Q: What does HSE12 give for the (100) face of LaPdAuSn2 (space group P4/nmm) (6.9 Å slab) (remark: doubtful: it includes the strain energy of another functional's geometry)?
A: The surface energy is 1.07 J m-2.

Task: estimate the rMS-RPBEl result for the (001) face of MgRh4Se8 (space group F-43m) (15.6 Å slab) (remark: doubtful: it includes the strain energy of another functional's geometry).
Answer: surface energy 0.25 J m-2

Q: What does HISS give for the (110) face of Pd3Zn2O8 (space group C2/m) (10.0 Å slab) (remark: doubtful: it includes the strain energy of another functional's geometry)?
A: The surface energy is 1.44 J m-2.

Q: What does HSE06 give for the (001) face of YRh4Ge2 (space group P42/mnm) (3.8 Å slab) (remark: doubtful: it includes the strain energy of another functional's geometry)?
A: The surface energy is 1.86 J m-2.

Q: What does MACE-MPA-0 (machine-learned potential) give for the (10-10) face of D019 WIr3 (4.8 Å slab)?
A: The surface energy is 2.90 J m-2.

Task: estimate the PBEsol result for the (001) surface of Nb4SbSe8 (space group F-43m) (15.8 Å film).
Answer: surface energy 0.34 J m-2

Task: estimate the PBEsol result for the (100) face of CaTi2WO8 (space group C2/m) (10.5 Å slab).
Answer: surface energy 0.55 J m-2

Q: What does HSE06 give for the (100) face of V5Pd (space group C2/m) (17.7 Å slab) (remark: doubtful: it includes the strain energy of another functional's geometry)?
A: The surface energy is 2.97 J m-2.

Q: What does PBEsol give for the (110) face of Sr4YTe5 (space group I4/m) (7.2 Å slab)?
A: The surface energy is 0.52 J m-2.

Q: What does LDA give for the (0001) face of Mg6Rh2Pd (space group P-3m1) (16.9 Å slab) (remark: doubtful: it includes the strain energy of another functional's geometry)?
A: The surface energy is 1.16 J m-2.

Task: estimate the PET-OMAD-S (machine-learned potential) result for the (11-20) face of CsScS2 (space group P63/mmc) (7.7 Å slab).
Answer: surface energy 0.41 J m-2

Task: estimate the r2SCAN+SOC result for the (11-20) face of Ta2NbWC3 (space group R3m) (6.2 Å slab) (remark: doubtful: it includes the strain energy of another functional's geometry).
Answer: surface energy 3.27 J m-2

Task: estimate the r2SCAN+SOC result for the (11-20) face of MAX-phase V2GaC (5.8 Å slab) (remark: doubtful: it includes the strain energy of another functional's geometry).
Answer: surface energy 2.75 J m-2

Task: estimate the r²SCAN result for the (110) face of Ag4Zn (space group C2/m) (10.2 Å slab).
Answer: surface energy 1.13 J m-2

Task: estimate the BEEF-vdW result for the (101) surface of Rh3BSn (space group P4/mbm) (10.2 Å film) (remark: doubtful: it includes the strain energy of another functional's geometry).
Answer: surface energy 1.93 J m-2

Task: estimate the PBEsol result for the (110) surface of Pb4SSe2Te (space group P4/mmm) (9.2 Å film).
Answer: surface energy 0.21 J m-2